Computed values

When the (11-20) surface of Mn3Co3Si2 [R3m] (3.9 Å film) is calculated with DFT-PBEsol (remark: doubtful: the cells may be in different spin or electronic states, so their differences needn't come from the stated change), the net moment is 1.62 μB/atom.
We ran HSEsol on Zn substituting for Nb in rhombohedral KNbO3 [R3m] (1 in 7) and found that its calculated widest gap near the Fermi level is 3.079 eV, its calculated gap between filled and empty levels is 0.339 eV, its net spin moment of the cell is 3 μB and its largest spin moment on one atom is 0.410 μB.
We ran HISS on a (10-10)-oriented TiNi3Zn2 surface [P-3m1] (7.1 Å thick film) and found that its work function is 3.97 eV.
We ran DFT-r2SCAN on Li_Si in Mn5Si3-type Zr5Si3 (1 of 12 replaced) and found that its lattice constant a is 8.000 Å, its lattice constant c is 5.593 Å, its mean distance from the doped site to its 11 nearest neighbours is 2.953 Å and its change in volume per atom is 0.453 %.